{"compound": "zinc-blende BP", "space_group": "F-43m", "system": "Re on B's site, in the growth that favours it most, with chemical potentials relative to the elements of -0.38 eV for Re and -0.49 eV for B", "method": "r2SCAN with HSE06 band edges", "remark": "the defect may not keep this charge in a larger cell; not checked against measurements", "formation energy with Fermi level at valence band top (charge +2) [eV]": 4.39}